Crystal  Space group  Case  Theory  Remark  Energy of substitution [eV]
Sn2GeSi2  P1, triclinic  As dopant on a Si site (AsSi) (site 2 of 4), substitution level 1/12  SCAN  doubtful: it includes the strain energy of another functional's geometry  0.35
PtTa2S6  C2/m  Sb substituting for S (site 2 of 3), 1 in 18  rVV10  -  2.13
Ga2SSe2  Imm2, orthorhombic  Te dopant on a Se site (TeSe), substitution level 1/18  MACE-MPA-0 (machine-learned potential)  -  0.60
plattnerite (lead dioxide)  -  Cl dopant on an O site (ClO), substitution level 1/16  SCAN+rVV10  doubtful: it includes the strain energy of another functional's geometry  0.65